* OH- and NH-terminated β-Si3N4(0001) (6.0 OH/nm², 6.0 NH/nm²), reaction Mo(PhEt)2 → Mo(PhEt)* + PhEt (Mo(PhEt)2 = bis(ethylbenzene)molybdenum), supercell area 1.50 nm², p_gas = 10 Pa: transition-state theory on optB88-vdW//r2SCAN+rVV10 (remark: r2SCAN+rVV10 missed its lab check on sticking probabilities; a higher saddle may lie on the way; a lower path may exist; an upper limit; the final products' energy is unknown; the product isn't quite the equation's; the slab has a lower form; with estimated vibrations) log10 of the site-normalised net rate (s⁻¹) at 150 °C, parallel reactions not considered -15.7, log10 of the site-normalised net rate (s⁻¹) at 250 °C, parallel reactions not considered -13.0, log10 of the site-normalised net rate (s⁻¹) at 350 °C, parallel reactions not considered -11.1, log10 of the site-normalised net rate (s⁻¹) at 450 °C, parallel reactions not considered -9.8
* OH-terminated wz-CoO(0001), 5.7 bridge-bonded OH per nm², a model for cobalt's native oxide, reaction Ru(tmm)(CO)3 → Ru(tmm)(CO)2* + CO (Ru(tmm)(CO)3 = tricarbonyl(trimethylenemethane)ruthenium) at a full inhibitor layer of butanethiol (bound by BuSH + OH* → C4H9S* + H2O; 5.7 per nm²), supercell area 1.40 nm², p_gas = 10 Pa: transition-state theory on optB88-vdW//r2SCAN+rVV10 (remark: not checked against measurements; a structure isn't fully relaxed; from a constrained structure, not a true saddle; the final products' energy is unknown; this method nearly closes the oxide's gap; with estimated vibrations) log10 of the site-normalised net rate (s⁻¹) at 150 °C, parallel reactions not considered -86.7, log10 of the site-normalised net rate (s⁻¹) at 250 °C, parallel reactions not considered -70.2, log10 of the site-normalised net rate (s⁻¹) at 350 °C, parallel reactions not considered -59.1
* bare amorphous Al2O3, reaction [C6H5N]H* + Ru(EtCp)2 → [C6H5N]Ru(EtCp)* + EtCpH (Ru(EtCp)2 = bis(ethylcyclopentadienyl)ruthenium) at a full inhibitor layer of aniline (bound by aniline → C6H6N* + H*; 2.7 per nm²), 1.11 nm² cell, gas at 10 Pa: transition-state theory on HSE06-D3(BJ)//r2SCAN+rVV10 (remark: not checked against measurements; an unconfirmed saddle; one patch of a glass that a learned potential made; the separated products may be too high; with estimated vibrations) log10 of the site-normalised net rate (s⁻¹) at 150 °C, parallel reactions not considered -34.0, log10 of the site-normalised net rate (s⁻¹) at 250 °C, parallel reactions not considered -26.1, log10 of the site-normalised net rate (s⁻¹) at 350 °C, parallel reactions not considered -22.0
* bare W(110), reaction MoCp2H2 → C10H11Mo* + H* (by C-H scission; MoCp2H2 = bis(cyclopentadienyl)dihydridomolybdenum) at a full inhibitor layer of bis(dimethylamino)dimethylsilane (bound by SiMe2(NMe2)2 → SiC4H12N* + C2H6N*; 1.3 per nm²), 1.48 nm² cell, gas at 10 Pa: transition-state theory on r2SCAN+rVV10 (remark: not checked against measurements; an unconfirmed saddle; assumes that the H is carried off; other bonds change too; the inhibitors move aside, over an unknown barrier; the top may be a constrained point on the way into the layer; with estimated vibrations) log10 of the site-normalised net rate (s⁻¹) at 150 °C, parallel reactions not considered -1.7, log10 of the site-normalised net rate (s⁻¹) at 250 °C, parallel reactions not considered -1.6, log10 of the site-normalised net rate (s⁻¹) at 350 °C, parallel reactions not considered -1.4
* rutile SnO2(110) with 4.7 nm⁻² terminal OH and 4.7 nm⁻² bridging OH, reaction O-H* + MoOCl4 → O-MoCl4(OH)*, supercell area 1.29 nm², p_gas = 10 Pa: transition-state theory on rev-vdW-DF2//r2SCAN+rVV10 (remark: this method missed its lab check on sticking probabilities; a lower, reacted state exists; includes a surface proton's move; other bonds change too; sensitive to the slab's thickness; the product can fall back, so it assumes a further step that takes 1 s; the saddle may be that of another motion; with estimated vibrations) log10 of the site-normalised net rate (s⁻¹) at 150 °C, parallel reactions not considered -10.6, log10 of the site-normalised net rate (s⁻¹) at 250 °C, parallel reactions not considered -11.2, log10 of the site-normalised net rate (s⁻¹) at 350 °C, parallel reactions not considered -11.6, log10 of the site-normalised net rate (s⁻¹) at 450 °C, parallel reactions not considered -11.9
* Cu(111) (clean surface), reaction [C2H5S]* + Ru(EtCp)2 → EtCp* + [C2H5S]Ru(EtCp) (Ru(EtCp)2 = bis(ethylcyclopentadienyl)ruthenium) at a full inhibitor layer of ethanethiol (bound by EtSH → C2H5S* + ½ H2; 6.1 per nm²), supercell area 1.48 nm², p_gas = 10 Pa: transition-state theory on r2SCAN+rVV10 (remark: not checked against measurements; a higher saddle may lie on the way; a surface atom is drawn up, over an unknown barrier; an inhibitor lifts off the surface, over an unknown barrier; from a constrained structure, not a true saddle; with estimated vibrations) log10 of the site-normalised net rate (s⁻¹) at 150 °C, parallel reactions not considered -46.1, log10 of the site-normalised net rate (s⁻¹) at 250 °C, parallel reactions not considered -36.8, log10 of the site-normalised net rate (s⁻¹) at 350 °C, parallel reactions not considered -30.6
* clean TiN(100), reaction MoO2Cl2 → MoO2Cl* + Cl* at a full inhibitor layer of octylphosphonic acid (bound by OctPO3H2 → PC8H18O3* + ½ H2; 5.0 per nm²), supercell area 1.78 nm², p_gas = 10 Pa: transition-state theory on optB88-vdW//r2SCAN+rVV10 (remark: not checked against measurements; a higher saddle may lie on the way; no saddle was found; the product can fall back, so it assumes a further step that takes 1 s; the products lie above the transition state; with estimated vibrations) log10 of the site-normalised net rate (s⁻¹) at 250 °C, parallel reactions not considered -16.4, log10 of the site-normalised net rate (s⁻¹) at 400 °C, parallel reactions not considered -15.9, log10 of the site-normalised net rate (s⁻¹) at 550 °C, parallel reactions not considered -15.6
* Ru(0001) (clean surface), reaction [C5H14NSi]* + HfCp2Me2 → Me* + [C5H14NSi]Hf(C5H5)2Me* (HfCp2Me2 = bis(cyclopentadienyl)dimethylhafnium) at a full inhibitor layer of (dimethylamino)trimethylsilane (bound by SiMe3(NMe2) → SiC5H14N* + ½ H2; 1.9 per nm²), less one molecule per cell,, supercell area 1.57 nm², p_gas = 10 Pa: transition-state theory on r2SCAN+rVV10 (remark: not checked against measurements; from a constrained structure, not a true saddle; with estimated vibrations) log10 of the site-normalised net rate (s⁻¹) at 150 °C, parallel reactions not considered -20.1, log10 of the site-normalised net rate (s⁻¹) at 250 °C, parallel reactions not considered -13.7, log10 of the site-normalised net rate (s⁻¹) at 350 °C, parallel reactions not considered -11.0